DFT results

According to BEEF-vdW, Ti substituting for Zr (next to 2 C and 4 N) in Hf3Zr3CN3 (P1) (1 in 9) has a DOS within ~0.4 eV of EF of 0.579 states/eV per atom.
According to DFT-r2SCAN, a Pd substitutional on Co (next to 9 Co and 3 Ni) in CuNi3Co3 (R3m) (Pd doping level: 16.7%) has a DOS within ~0.4 eV of EF of 0.941 states/eV per atom, a near-EF spin polarization of -68.79 %, a total spin moment ms of the cell of 13.56 μ_B and a largest atomic spin magnetic moment of 2.032 μ_B.
At the DFT-r2SCAN level, an Ag substitutional on Pd in δ-Al3Pd2 (P-3m1) (Ag doping level: 3.57%) shows a DOS within ~0.4 eV of EF of 0.218 states/eV per atom.
At the DFT-PBEsol level, Ti5Se4 (I4/m) shows a DOS within ~0.4 eV of EF of 0.740 states/eV per atom.
According to SCAN, an Al substitutional on Ge in Sc4Ge2Sb (I-42d) (1 out of 8) has a DOS within ~0.4 eV of EF of 0.698 states/eV per atom.
According to HISS, Fe substituting for Rh in ScHfRhZn (F-43m) (1 in 8) has a DOS within ~0.4 eV of EF of 0.362 states/eV per atom.
At the DFT-r2SCAN level, a Sn substitutional on Mg in Ag4Mg2Ba (I4/mmm) (1 out of 8) shows a DOS within ~0.4 eV of EF of 0.366 states/eV per atom.
According to DFT-r2SCAN, a Si substitutional on Mn in Al12Mn (Im-3) (1 out of 4) has a DOS within ~0.4 eV of EF of 0.375 states/eV per atom.
At the optB88-vdW level, a neutral Ge vacancy (4-fold site) in Sr2Cu4AlGe3 (P-4m2) (30-atom cell) shows a DOS within ~0.4 eV of EF of 0.463 states/eV per atom.
At the HSEsol level, Ga6Sr (P4/mmm) shows a DOS within ~0.4 eV of EF of 0.251 states/eV per atom.
At the SOGGA level, GaSn15Si12Ge20 (P1) shows a DOS within ~0.4 eV of EF of 0.117 states/eV per atom.
According to DFT-HSE06, Zn2AuBaGe (I4mm) has a DOS within ~0.4 eV of EF of 0.323 states/eV per atom.
At the DFT-r2SCAN level, a La substitutional on Ca in Ni3NbCa2As4 (C222) (1 out of 6) shows a DOS within ~0.4 eV of EF of 0.476 states/eV per atom.
At the HSE03 level, a neutral Ba vacancy in Ba2ScP2 (C2/c) (30-atom cell) shows a DOS within ~0.4 eV of EF of 0.525 states/eV per atom.
At the HISS level, a Cu substitutional on Ag in AgPt3 (P-6m2) (1 out of 9) shows a DOS within ~0.4 eV of EF of 0.594 states/eV per atom.
At the WC level, Au substituting for Pd in VPd12 (Im-3) (1 in 24) shows a DOS within ~0.4 eV of EF of 1.240 states/eV per atom.
According to HSEsol, an As substitutional on Si (site 4 of 5) in Si5C7 (Pmm2) (1 out of 20) has a DOS within ~0.4 eV of EF of 0.098 states/eV per atom.
At the DFT-PBEsol level, a Lu substitutional on Y in YLa4Mg3 (P4/mmm) (1 out of 4) shows a DOS within ~0.4 eV of EF of 1.175 states/eV per atom.
At the HSE03 level, an Ag substitutional on Mn (12-fold site) in antiperovskite Mn4N (Pm-3m) (1 out of 32) shows a DOS within ~0.4 eV of EF of 0.521 states/eV per atom, a near-EF spin polarization of -83.39 %, a total spin moment ms of the cell of 119.3 μ_B and a largest atomic spin magnetic moment of 4.241 μ_B.
According to DFT-PBEsol, a Se substitutional on Te (site 3 of 6) in BiSb3Te6 (C2) (1 out of 18) has a DOS within ~0.4 eV of EF of 0.580 states/eV per atom.
At the optB86b-vdW level, TiMoGe4 (C2/m) shows a DOS within ~0.4 eV of EF of 0.397 states/eV per atom.
At the HSEsol level, a neutral Te-on-Ge antisite in Sc7Ge2Te2 (Imm2) (33-atom cell) shows a DOS within ~0.4 eV of EF of 0.615 states/eV per atom.
According to DFT-r2SCAN, neutral Zr on the Ge site (next to 6 Hf) in ZrHfCGe (P-6m2) (32-site supercell) has a DOS within ~0.4 eV of EF of 0.405 states/eV per atom.
According to DFT-r2SCAN, a neutral Ta monovacancy in Ni9Ta2Y (R-3m) (36-site supercell) has a DOS within ~0.4 eV of EF of 1.016 states/eV per atom.